According to HSE06, PbSnSr8O12 in R-3, no. 148 (+1% [11-20] uniaxial strain) has a computed smallest direct gap of 3.898 eV and a median energy of the optical transitions of 9.911 eV.
At the r2SCAN level, Mo2TiVSe8 in Pmm2 shows a density of states within about 0.4 eV of the Fermi level of 0.465 states/eV per atom, a spin polarisation near the Fermi level of -9.43 % and a largest spin moment on one atom of 0.905 μB.
According to r2SCAN, Al6CuIr2Pt3 in Cmmm, no. 65 has a volume of 13.8 Å³ per atom.
At the TM level, Pd2Co3Fe3 in P4mm, no. 99 (under 9 GPa) shows a net magnetic moment of 1.76 μB per atom.
At the HSE06+D3(BJ) level, uranium nitride bromide (UNBr) in P4/nmm, no. 129 shows a largest spin moment on one atom of 1.587 μB.
According to PBEsol, HgMg5SSe5 in R3, no. 146 has a mean electron effective mass of 0.17 electron masses.
At the r2SCAN level, corundum-type vanadium(III) oxide ((11-20) biaxial strain, ε = +1%) shows a refractive index at 193 nm of 2.676.
According to HSE06, AlY4S3 in I4/mmm, no. 139 (lattice fixed to that of Y4InS3) has a computed band gap of 0.00 eV.
According to PBEsol, ZnCu2Mn in P4/mmm, no. 123 ((001) biaxial strain, ε = -1%) has a computed band gap of 0.00 eV.
According to OFR2, Hg2Cd2MgTe5 in C2/m, no. 12 (under 2 GPa) has a density of states within about 0.2 eV of the Fermi level of 0.429 states/eV per atom.
According to r2SCAN, Al6Zr3HfSc2 in P1, no. 1 has a density of states within about 0.4 eV of the Fermi level of 0.701 states/eV per atom and an energy relative to the Imm2 order with 33% unlike pairs of -3.482 meV/atom.
At the TM level, Pb3As2O8 in C2/m, no. 12 shows a computed smallest direct gap of 3.330 eV.